crystal; case; theory; remark; result
a-InGaZnO4 obtained at a quenching rate of 270 K ps⁻¹; O atom (bonded to 1 Ga and 3 Zn at 1.83 to 2.08 Å), quenched structure 3, no defects; LAK on r²SCAN geometries; "such values missed their lab check; a learned potential made the glass"; ¹⁷O quadrupole coupling constant (C_Q) -1.57 MHz
a-In–Ga–Zn–O with cation ratio In:Ga:Zn = 1:3:2; O atom (bonded to 2 Ga and 2 Zn at 1.85 to 2.42 Å), quenched structure 3, no defects; r2SCAN; "such values missed their lab check; a learned potential made the glass"; "¹⁷O quadrupole coupling constant (C_Q) 4.55 MHz; asymmetry η_Q of the quadrupole coupling tensor 0.36"